DFT results

According to r2SCAN molecular dynamics, one impact of a neutral 50 eV Ar atom on rearranged form of amorphous SiO2 with F (incident at 30° from the normal, on a line that passes 1.22 Å from F at the top and 0.88 Å from O 3.1 Å below the top, slab at 0 K) (remark: one trajectory, not a mean; a learned potential made the glass) has a kinetic energy of the atoms that stay (at the run's end, after 323 fs) of 13.32 eV, a gain in potential energy (at the run's end, after 323 fs) of 13.86 eV and an energy carried off by the damping that stands for the surrounding solid (at the run's end, after 323 fs) of 19.33 eV.